Computed values

| compound | symmetry | functional | result |
|---|---|---|---|
| Ba4RhAu | P21/c | r2SCAN | average volume per atom 44.8 Å3/atom |
| Ba(NH3)2(BH4)2 | Pnc2 | r²SCAN+rVV10 | EFG tensor eigenvalue V_zz for Ba 10.8 ×10²¹ V/m²; asymmetry parameter η of the Ba EFG tensor 0.69; Ba NQCC (absolute value) 61.7 MHz; highest-frequency Ba NQR line 33.2 MHz; EFG tensor eigenvalue V_zz for B -0.192 ×10²¹ V/m²; asymmetry parameter η of the B EFG tensor 0.98 |
| ScMgRh2 | Fm-3m | r2SCAN | mean Sc Bader volume 9.8 Å3; mean Mg Bader volume 5.2 Å3; mean Rh Bader volume 23.6 Å3 |
| BaCuScTe3 | P21/m | r²SCAN+rVV10 | energy above the convex hull 19 meV per atom; cohesive energy per atom 4.36 eV atom⁻¹; volumetric mass density 5.76 g/cm³; ΔH_f (incl. SOC) -1.341 eV atom⁻¹ |
| SrGa3Sn | Imm2 | r2SCAN | mean Sr Bader volume 20.7 Å3; mean Ga Bader volume 22.5 Å3; mean Sn Bader volume 31.0 Å3 |
| TlPH2Se2 | C2/m | r2SCAN | E_g (r2SCAN, no SOC) 1.91 eV |
| RbRe2O4F7 | P2/c | r²SCAN+rVV10 | fluorine 2p occupation number per atom 5.5; occupied F 2p band center relative to the valence band maximum -2.60 eV |
| MgCu2Al5 | Immm | r2SCAN | Cu 3d PDOS at E_F (states/eV/Cu atom) 0.068; Al 3p PDOS at E_F (states/eV/Al atom) 0.20 |